Formula & System & Functional & Remark & Zn 2p3/2 core-level shift with respect to the substrate line [eV] \\
\hline
clean amorphous InGaZnO4 surface & surface Zn atom (bonded to 3 O, and to N of the adsorbate; 1.6 Å below the adsorbate-free surface's top heavy atom) beside reacted ZrCp(NMe2)3 (split into C9H17N2Zr (on O and Zn) and C2H6N (on Ga)), 0.86 nm⁻² coverage & PBEsol ΔSCF on r2SCAN+rVV10 geometries & its lab check passed, but had no case like this; one small patch, and a learned potential made the glass; other products may be lower & -0.06 \\